{"compound": "(OH + H)/Si(100)-(2×1) (one pair per dimer, all OH on one side of the row)", "system": "surface Si atom (bonded to H and 2 Si, and to Mo of the adsorbate; 1.5 Å below the adsorbate-free surface's top heavy atom) beside reacted MoO2Cl2 (inserted into a surface Si-Si bond), at a coverage of 0.85/nm²", "method": "PBEsol ΔSCF on r2SCAN+rVV10 geometries", "remark": "its lab check passed, but had no case like this; other products may be lower", "Si 2p3/2 core-electron binding energy (CEBE) from the adsorbate-free substrate's vacuum level on a scale anchored to one measured line [eV]": 103.77, "Si 2p3/2 core-level shift with respect to the substrate line [eV]": 0.06}